Calculated properties

Formula	Symmetry	Case	Theory	Remark	Result	measured
Ga3AlAs3Sb	P3m1	+2.4% biaxial strain in the (10-10) plane	DFT (PBEsol)	-	lattice parameter c 13.80 Å; mass per unit volume 4.819 g/cm³; average nearest-neighbor distance 2.505 Å; shortest bond length from Ga to its first coordination sphere 2.486 Å; largest Ga–ligand distance in the first coordination shell 2.695 Å; strain along the (10-10) plane normal -1.469 %	-
ordered Ge0.3Si0.7	R3m, #160	-1.6% (010) biaxial strain	DFT (PBEsol)	-	lattice parameter c 46.93 Å; mass per unit volume 3.370 g/cm³; average nearest-neighbor distance 2.347 Å; shortest bond length from Si to its first coordination sphere 2.325 Å; largest Si–ligand distance in the first coordination shell 2.384 Å; strain along the (010) plane normal 0.895 %	-
HfZr4O10	I4/m	+1% biaxial strain in the (100) plane	DFT (PBE)	-	lattice parameter c 5.163 Å; mass per unit volume 6.902 g/cm³; average nearest-neighbor distance 2.212 Å; shortest bond length from O to its first coordination sphere 2.207 Å; largest O–ligand distance in the first coordination shell 2.237 Å; strain along the (100) plane normal -0.670 %	-
β-quartz O2Si	-	+0.8% (10-10) biaxial strain	DFT (PBE)	-	lattice parameter c 5.633 Å; mass per unit volume 2.353 g/cm³; average nearest-neighbor distance 1.626 Å; shortest bond length from Si to its first coordination sphere 1.625 Å; largest Si–ligand distance in the first coordination shell 1.628 Å; strain along the (10-10) plane normal -0.816 %	unstrained O2Si (β-quartz, P6222): a = 5, c = 5.5 Å, density = 2.533 g/cm³
Co3NiSi4	R3, #146	-2% (11-20) biaxial strain	DFT (PBEsol)	-	lattice parameter c 7.496 Å; mass per unit volume 6.934 g/cm³; average nearest-neighbor distance 2.287 Å; shortest bond length from Co to its first coordination sphere 2.261 Å; largest Co–ligand distance in the first coordination shell 2.777 Å; strain along the (11-20) plane normal 1.683 %	-
Al5Rh2	P6_3/mmc, #194	+1% (10-10) biaxial strain	DFT (PBEsol)	-	lattice parameter c 7.907 Å; mass per unit volume 5.309 g/cm³; average nearest-neighbor distance 2.466 Å; shortest bond length from Al to its first coordination sphere 2.439 Å; largest Al–ligand distance in the first coordination shell 3.105 Å; strain along the (10-10) plane normal -0.700 %	unstrained Al5Rh2 (hexagonal, P63/mmc): c = 7.854 Å (X-ray powder diffraction)
CaLaO4Sc	I4mm, #107	-	r2SCAN meta-GGA	doubtful: two programs disagree under PBEsol	lattice parameter c 11.73 Å	-
Ge3Si3N8	R3	-0.8% biaxial strain in the (10-10) plane	DFT (PBEsol)	-	lattice parameter c 5.712 Å; mass per unit volume 4.755 g/cm³; average nearest-neighbor distance 1.761 Å; shortest bond length from Si to its first coordination sphere 1.728 Å; largest Si–ligand distance in the first coordination shell 1.786 Å; strain along the (10-10) plane normal 0.574 %	-
CdGeN2	P3m1	+2% biaxial strain in the (10-10) plane	DFT (PBEsol)	-	lattice parameter c 5.891 Å; mass per unit volume 6.443 g/cm³; average nearest-neighbor distance 1.926 Å; shortest bond length from Cd to its first coordination sphere 2.175 Å; largest Cd–ligand distance in the first coordination shell 2.312 Å; strain along the (10-10) plane normal -1.871 %	-
TiTaO4	I-4m2	-1.5% uniaxial strain along [100]	DFT (PBE)	-	lattice parameter c 9.966 Å; mass per unit volume 6.368 g/cm³; average nearest-neighbor distance 1.989 Å; shortest bond length from O to its first coordination sphere 1.977 Å; largest O–ligand distance in the first coordination shell 2.128 Å; mean transverse normal strain 0.769 %	-
NbW7	P-4m2, #115	uniaxial strain ε = +1.6% along [100]	DFT (PBEsol)	-	lattice parameter c 5.021 Å; mass per unit volume 17.61 g/cm³; average nearest-neighbor distance 2.599 Å; shortest bond length from W to its first coordination sphere 2.510 Å; largest W–ligand distance in the first coordination shell 3.131 Å; mean transverse normal strain -0.327 %	-
MgS2Sn	P4mm, #99	-	rev-vdW-DF2	doubtful	lattice parameter c 4.070 Å	-
BrCu-IV	P4/nmm, #129	+1.5% (001) biaxial strain	PBE+D3(BJ)	doubtful: the cell may not be fully relaxed	lattice parameter c 5.672 Å; mass per unit volume 5.657 g/cm³; average nearest-neighbor distance 2.509 Å; shortest bond length from Cu to its first coordination sphere 2.509 Å; strain along the (001) plane normal -1.196 %	unstrained BrCu (zincblende, F-43m): density = 5.17 g/cm³
AgAl	R-3m, #166	uniaxial strain ε = -3% along [1-100]	DFT (PBEsol)	-	lattice parameter c 13.21 Å; mass per unit volume 6.938 g/cm³; average nearest-neighbor distance 2.723 Å; shortest bond length from Ag to its first coordination sphere 2.723 Å; largest Ag–ligand distance in the first coordination shell 2.994 Å; mean transverse normal strain 1.409 %	-
Al2LaO6Y	R32, #155	+0.75% (10-10) biaxial strain	DFT (PBE)	-	lattice parameter c 13.10 Å; mass per unit volume 5.751 g/cm³	-
AlMg14Sb	P-6m2, #187	-1.2% (10-10) biaxial strain	DFT (PBE)	-	lattice parameter c 10.02 Å; mass per unit volume 2.288 g/cm³; average nearest-neighbor distance 3.084 Å; shortest bond length from Mg to its first coordination sphere 3.061 Å; largest Mg–ligand distance in the first coordination shell 3.238 Å; strain along the (10-10) plane normal 1.136 %	-